Simulation summary

Formula, Space group, Case, Theory, Remark, Result
amorphous indium gallium zinc oxide with an atomic ratio of In:Ga:Zn = 1:2:1, -, "Ga atom (bonded to 5 O at 1.83 to 2.08 Å), pristine, quenched model 6", LAK on r2SCAN geometries, such values missed their lab check; a learned potential made the glass, quadrupole coupling C_Q of ⁷¹Ga -19.7 MHz
Ni3Al, No. 221, "diffusion of interstitial P, kick-out path with P replacing Ni, in 1 bar P2, treated as a dilute solid solution with no compound precipitation", r2SCAN+rVV10 + harmonic transition-state theory on rescaled r2SCAN geometries and vibrations, "not checked against measurements; run without spin, though r2SCAN would give the crystal moments; beyond the dilute limit, so only a formal value", log10 of the permeability in atoms/(m s) (100 °C) 2.4; log10 of the permeability in atoms/(m s) (400 °C) 9.2
polar tetragonal (P4mm) PbZr0.5Ti0.5O3(001) slab between the (001) faces of two short-circuited vanadium electrodes, -, "17 cation planes thick, ending in PbO, ordered alloy, bcc V strained to fit the film, single domain", RPBE on r2SCAN+rVV10 geometries, the same calculation in HSE06 missed its lab check; the electrode is strained by up to 5.3%; an interface reacted, electron barrier (interface that the polarization points away from) 0.78 eV; electron barrier (interface that the polarization points toward) 0.42 eV; hole barrier (interface that the polarization points away from) 1.71 eV; hole barrier (interface that the polarization points toward) 2.07 eV
w-AlN, -, "(Si_Al + Ge_Al) complex, charge -1, spin 1/2, about Cs symmetry, nucleus: Ge with 2 N at 2.03 Å, part of the defect and with the most spin", PBEsol on HSE06 geometries, this charge is never the stable one; the isotropic part lacks core polarization, isotropic ⁷³Ge hyperfine coupling a 19.2 MHz; axial ⁷³Ge hyperfine coupling b (A∥ = a + 2b) -25.3 MHz
the reaction Ir(cyclo[CCH2CH2CHCHCH2CH2CH])(MeCp)* → Ir(MeCp)* + cyclo[CCH2CH2CHCHCH2CH2CH]* on Ir(111) precovered with 3.7 N per nm², -, 1.61 nm² cell, r2SCAN+rVV10//rev-vdW-DF2, "the same calculation in rev-vdW-DF2 missed its lab check on clean surfaces' barriers; an adsorbate's ring lies on the surface, and has nearly left its metal; DFT didn't follow the whole path", activation barrier from the adsorbed reactant 1.98 eV
oxygen diffusion along the (10-11)[1-210] symmetric tilt grain boundary in hexagonal close-packed titanium, -, -, DFT-r2SCAN, this method missed its lab check, segregation energy from its most stable site in bulk Ti (negative if bound) -0.04 eV
baddeleyite (ZrO2), -, "(Ta_Zr + Al_Zr) complex, charge -1, spin 1/2, about C1 symmetry, nucleus: Zr with 7 O at 2.06 to 2.34 Å, 3.24 Å from the atom with the most spin", DD-PBE0 on HSE06 geometries, hardly checked against measurements for such a metal; the isotropic part lacks core polarization, axial ⁹¹Zr hyperfine coupling b (A∥ = a + 2b) 2.31 MHz
(0001)-oriented β-Si3N4 covered by NH2 and NH species at respective areal densities of 6.0 and 6.0 per nm², -, "etch step (*N)2(*NH)SiH + HCl(g) → (*N)2(*NH)SiCl + H2(g) (HCl replacing H), 1.50 nm² slab model", HSE06-D3(BJ)//r2SCAN+rVV10, not checked against measurements; a proton is already shared or passed in the adsorbed state, adsorption energy before reaction (negative if bound) -1.16 eV
reaction of Cu(iPr-amd) with NH2 in the gas phase to form Cu(CH3CH(CH2)NC(CH3)NCH(CH3)CH3) + NH3, -, "iPr-amd: N,N'-diisopropylacetamidinate", ωB97M-V//ωB97X-D3(BJ), -, Eckart tunneling factor at the highest transition state (100 °C) 1; Eckart tunneling factor at the highest transition state (200 °C) 1; Eckart tunneling factor at the highest transition state (300 °C) 1; Eckart tunneling factor at the highest transition state (400 °C) 1
decomposition of surface-bound BHF2 to surface-bound BHF and fluorine adatom on Pt(111), -, -, r2SCAN+rVV10//rev-vdW-DF2, "the same calculation in rev-vdW-DF2 missed its lab check; only an estimate, as no saddle converged; further bonds break past the saddle; the top lies below the separated reactants or products", activation barrier from the adsorbed reactant 0.32 eV; energy of the transition state relative to the gas-phase reactant 0.17 eV
In2O3 in the amorphous state, -, "reaction In-O + H2 → In-H + H-O of one molecule with one In-O bond, mean of representative bonds, n = 3", r2SCAN+rVV10, "barely checked against measurements; a learned potential made the glass; probably about 0.2 eV too low, to judge by coupled cluster on molecules; the search is unsure in glasses with a metal; reducing the cations instead may be far more favourable", transition-state energy (relative to the free gas and the empty glass) 1.75 eV
single Ta adatom at a densely packed step edge of Ni(100), -, -, transition-state theory on r2SCAN+rVV10 with RPBE's prefactor, "this method missed its lab check on barriers; the adatom is metastable, as it's lower once it enters or rearranges the surface; the prefactor is assumed, and may be tenfold off", rate per path of descending the step by exchange (25 °C) 1100 s⁻¹; rate per path of descending the step by exchange (100 °C) 80000 s⁻¹; rate per path of descending the step by exchange (250 °C) 1.1e+07 s⁻¹; rate per path of descending the step by exchange (400 °C) 1.7e+08 s⁻¹
bare Mo(110), -, "band of the bend of CH bonded to two C and two Mo (mixed with the bend of CH bonded to two C and Mo; C-C stretch of CH bonded to two C and Mo; the 4th highest in wavenumber of 7 such; 2 modes per cell) at the reacting site after the step RuCp2 → Ru(C5H5)* + C5H5*, 1.1 nm² cell", r2SCAN+rVV10, such values missed their lab check in r2SCAN+rVV10; the product may have lower forms, harmonic wavenumber of the band's lowest mode 1033 cm-1; harmonic wavenumber of the band's highest mode 1054 cm-1
O at an interstitial site near the interface between (1-100)-oriented 4H-SiC and its SiO2 overlayer, -, "1.8 Å deep in the 4H-SiC at interface 2, +2 charge state bonded to 1 C + 1 Si, -2 charge state bonded to 3 Si", DFT-r2SCAN, one site in one model; a metastable level in HSE06; includes a wider rearrangement of the stack; the same calculation in HSE06 missed its lab check, transition level above valence band of 4H-SiC (-1/-2) 1.81 eV
HfSiO4, I41/amd, "Sb on Hf's site, charge -2, spin 1/2, about D2d symmetry, nucleus: Si with 4 O at 1.61 to 1.65 Å, 3.03 Å from the atom with the most spin, mean of 2 alike", PBEsol on HSE06 geometries, this charge is never the stable one, net spin on the atom (in its Voronoi cell) 0.016 electrons
interstitial Rh in amorphous MgAl2O4, -, averaged over the lowest-energy site in each cell, PBEsol on r2SCAN geometries, not checked against measurements; a learned potential made the glass, transition level above valence band (+3/+2) 0.73 eV; transition level above valence band (+2/0) 1.66 eV; transition level above valence band (0/-1) 2.21 eV